Calculated properties

formula	space group	system	method	remark	result
HfRuN	Pm	on the lattice of HfZrN	DFT (r2SCAN)	-	mean distance to the nearest neighbour 2.172 Å; mean distance from the Ru site to its 3 nearest neighbours 2.224 Å
Al3N3O4Ta2	#119	-	MACE-MPA-0 (machine-learned potential)	without LO-TO splitting	highest zone-center phonon 939 cm-1
Al4CoCu2Ir	#35	+2.25% uniaxial strain along [010]	DFT (r2SCAN)	doubtful	density of states within about 0.2 eV of the Fermi level 0.082 states/eV per atom
S3Sr2Zn	#62	+1.2% biaxial strain in the (001) plane	AM05	-	calculated smallest direct gap 2.389 eV